Simulation summary

compound, space group, system, functional, remark, result
rhombohedral YOF, #166, yttrium-site chromium, r²SCAN with HSE06 band edges, such peaks were too low in GaN; this method missed its lab check on levels, peak photon energy emitted if electron capture by the +1 charge state is radiative 1.83 eV
rhombohedral LaAlO₃, #167, molybdenum in an interstitial position, r²SCAN with HSE06 band edges, a lower state may be missing; the guest may have taken a host atom's site; an unsure finite-size correction; such peaks were too low in GaN, peak photon energy emitted if electron capture by the +4 charge state is radiative 1.29 eV
Ga₃AlP₄, #215, "phosphorus-site hydrogen, alloy with an ordered atomic arrangement", r²SCAN with HSE06 band edges, such peaks were too low in GaN, peak photon energy emitted if electron capture by the +2 charge state is radiative 0.74 eV
HfSiO4, I41/amd, interstitial Fe, r²SCAN with HSE06 band edges, a lower state may be missing; such peaks were too low in GaN, peak photon energy emitted if electron capture by the +2 charge state is radiative 2.64 eV
orthorhombic YF₃, #62, "fluorine-site hydrogen, 8d site, nearest neighbors 3 Y + 8 F, mean bond length 2.55 Å", r²SCAN with HSE06 band edges, the carriers may be the host's own; a charge may not be stable; such peaks were too low in GaN, peak photon energy emitted if hole capture by the -1 charge state is radiative 7.75 eV
MgZnSe₂, #115, "selenium-site antimony, alloy with an ordered atomic arrangement", r²SCAN+rVV10 with HSE06 band edges, such peaks were too low in GaN; this method missed its lab check on levels, peak photon energy emitted if hole capture by the -1 charge state is radiative 1.19 eV
InAl3As4, P-43m, "interstitial Si, an ordered alloy", r²SCAN with HSE06 band edges, a lower state may be missing; such peaks were too low in GaN, peak photon energy emitted if hole capture by the +1 charge state is radiative 0.78 eV
Mg₃CdTe₄, #215, "copper in an interstitial position, alloy with an ordered atomic arrangement", r²SCAN+rVV10 with HSE06 band edges, a lower state may be missing; such peaks were too low in GaN, peak photon energy emitted if hole capture by the -1 charge state is radiative 1.82 eV